Calculated properties

transition-state theory on optB88-vdW//r²SCAN+rVV10 gives bis(ethylcyclopentadienyl)ruthenium adsorbed on a full inhibitor layer of aniline (bound by aniline → C6H6N* + H*; 2.7 per nm²) on bare a-Al$_2$O$_3$ (1.11 nm² surface unit cell, gas-phase pressure of 10 Pa) (remark: not checked against measurements; one patch of a glass that a learned potential made; with estimated vibrations) a base-10 logarithm of the equilibrium fractional coverage of the intact adsorbate at 250 °C, without reactions of -0.1.
transition-state theory on ωB97M-V//r²SCAN+rVV10 gives the reaction O-H* + Mo(PhEt)2 → O-Mo(PhEt)(PhEt·H)* (Mo(PhEt)2 = bis(ethylbenzene)molybdenum) on non-crystalline HfO$_2$ with 6.7 surface OH groups per square nanometer (1.19 nm² surface unit cell, gas-phase pressure of 10 Pa) (remark: r2SCAN+rVV10 missed its lab check on sticking probabilities; a lower path may exist; crowded by its periodic images; one patch of a glass that a learned potential made; the product can fall back, so it assumes a further step that takes 1 s) a log10(net TOF / s⁻¹) at 150 °C, without competing reactions of -11.3, a log10(net TOF / s⁻¹) at 250 °C, without competing reactions of -7.6, a log10(net TOF / s⁻¹) at 350 °C, without competing reactions of -8.5 and a log10(net TOF / s⁻¹) at 450 °C, without competing reactions of -9.5.
ωB97M-V//r²SCAN+rVV10 gives the reaction N-H* + MoO2Cl2 → N-MoO2Cl* + HCl at a full inhibitor layer of octylphosphonic acid (bound by OctPO3H2 + NH2* → PC8H18O3* + NH3; 4.3 per nm²), less one molecule per cell, on a-Si$_3$N$_4$ slab terminated by NH$_2$ (4.3 nm⁻²) and NH (4.3 nm⁻²) (supercell area of 1.16 nm²) (remark: not checked against measurements; an unconfirmed saddle; its edge-sharing tetrahedra may be unusually reactive; one patch of a glass that a learned potential made; the reference layer relaxed to a lower form; the slab has a lower form) a transition-state energy relative to the separated reactants of 0.75 eV and a transition-state energy relative to the adsorbed state of 1.34 eV.
r²SCAN+rVV10 predicts that the reaction Ru(cymene)(chd·H)* + H2 → RuH(cymene)* + chd·H2 on amorphous Ta$_2$O$_5$ with 4.7 OH/nm² after O-H* + Ru(cymene)(chd) → O-Ru(cymene)(chd·H)* (supercell area of 1.27 nm²) (remark: one patch of a glass that a learned potential made; other bonds change too; the slab has a lower form) has a r(Ru–H) for the bond formed, product structure of 1.64 Å.
transition-state theory on HSE06-D3(BJ)//r²SCAN+rVV10 predicts that the reaction [C4H9S]* + MoCl5 → Cl* + [C4H9S]MoCl4 at a full inhibitor layer of butanethiol (bound by BuSH + OH* → C4H9S* + H2O; 5.6 per nm²) on Cu$_2$O(100) with bridging OH at an areal density of 5.6/nm², standing in for copper's native oxide (1.43 nm² surface unit cell, gas-phase pressure of 10 Pa) (remark: not checked against measurements; a higher saddle may lie on the way; a surface atom is drawn up, over an unknown barrier; from a constrained structure, not a true saddle; includes a rearrangement of the surface; its electronic state is in doubt; the adsorbed precursor is ionized, so this holds only at about one per cell; the top may be a constrained point on the way into the layer; with estimated vibrations) has a log10[k(400 °C)/s⁻¹] for the adsorbed precursor state reacting of -5.5.
r²SCAN+rVV10 predicts that the reaction [C6H5N]H* + Hf(NMe2)4 → [C6H5N]Hf(NMe2)3* + HNMe2 (Hf(NMe2)4 = tetrakis(dimethylamido)hafnium) at a full inhibitor layer of aniline (bound by aniline → C6H6N* + ½ H2; 3.3 per nm²) on clean (10$\bar{1}$0) facet of Ru (supercell area of 0.92 nm²) (remark: r2SCAN+rVV10's magnetism here may be an artefact) has a transition-state Bader charge of the reacting H atom of 0.47 e and a transition-state Bader charge of the reacting Hf atom of 2.44 e.
transition-state theory on r²SCAN+rVV10 gives the reaction Si2Cl6 → Si(SiCl3)Cl2* + Cl* at a full inhibitor layer of butanethiol (bound by BuSH → C4H9S* + ½ H2; 6.1 per nm²), less one molecule per cell, on bare W(110) (1.48 nm² cell, gas at 10 Pa) (remark: not checked against measurements; from a constrained structure, not a true saddle; other bonds change too; the reference layer relaxed to a lower form; the top may be a constrained point on the way into the layer; with estimated vibrations) a log10 of the reverse rate constant in s⁻¹ at 400 °C of 5.3.
optB88-vdW//r²SCAN+rVV10 predicts that the reaction CoCp(CO)2 → Co(CO)2* + C5H5* (CoCp(CO)2 = dicarbonyl(cyclopentadienyl)cobalt) at a full inhibitor layer of acetylacetone (enol) (bound by Hacac → C5H7O2* + ½ H2; 2.7 per nm²) on bare Co(0001) (1.47 nm² cell) (remark: not checked against measurements; the inhibitors move aside, over an unknown barrier) has an energy change of reaction from isolated reactants to adsorbed products of 0.24 eV.